Computed values

1. Ti3VSi4 (space group No. 47), uniaxial strain ε = -1.2% along [100]: DFT-PBEsol largest Si–ligand distance in the first coordination shell 2.852 Å, average Poisson strain 0.440 %
2. TiPt2PdSi4 (space group No. 6), (001) plane strained biaxially by -4.5%: DFT-r2SCAN largest Si–ligand distance in the first coordination shell 2.629 Å, strain perpendicular to the (001) plane 4.677 %
3. ZrTiV2Co4Si4 (space group No. 6), (001) plane strained biaxially by -1%: DFT-PBE largest Si–ligand distance in the first coordination shell 2.686 Å, strain perpendicular to the (001) plane 0.811 %
4. NiSi (space group No. 59), uniaxial strain ε = +1.2% along [010]: DFT-PBE largest Si–ligand distance in the first coordination shell 2.681 Å, average Poisson strain -0.588 %